[optB86b-vdW] a bilayer of GaSe-type In2SeTe (Se-In-In-Te from the bottom) midway between AbbA BaaB and AbbA CbbC stacking, sites lettered from the bottom, anions in capitals (remark: not checked against measurements; sensitive to the choice of valence shells): stacking energy relative to AbbA BaaB = 17.17 meV per unit cell, distance from the top atomic plane of the lower layer to the bottom atomic plane of the upper layer = 3.267 angstrom
[r²SCAN+rVV10] bilayer of GaSe-type Ga2SSe (Se-Ga-Ga-S from the bottom) on GaS in AbbA AccA stacking, sites labeled bottom to top, uppercase for anions and lowercase for cations, strained to the same lattice parameter (remark: not checked against measurements): stacking energy relative to AbbA BaaB = 61.82 meV per unit cell, distance from the top atomic plane of the lower layer to the bottom atomic plane of the upper layer = 3.881 angstrom, electrostatic potential step Δφ across the slab (vacuum above minus below) = -231.4 mV